DFT results

Within r2SCAN and HSE06, GdBiO3 (Cm) (remark: signs depend on the cell's orientation) is found to have a piezoelectric strain coefficient (d31) of -11.6 pC/N, a piezoelectric strain coefficient (d32) of -9.8 pC/N, a piezoelectric strain coefficient (d33) of 21.8 pC/N and a piezoelectric strain coefficient (d35) of -15.1 pC/N. Within r2SCAN, Na$_4$Ga$_3$Si$_3$O$_{12}$Cl (P-43n, cubic) (remark: signs depend on the cell's orientation) is found to have a piezoelectric strain coefficient (d14) of 6.6 pC/N.